| compound | system | functional | remark | segregation energy E_seg (zero: solute substituting in bulk CuAl₂, negative: bound) [eV] |
|---|---|---|---|---|
| Zr-for-Al substitution at the (211) twin boundary in θ-CuAl₂ | substitutional at the most open Al site, one solute per 0.74 nm² | r2SCAN meta-GGA | not checked against measurements | 0.13 |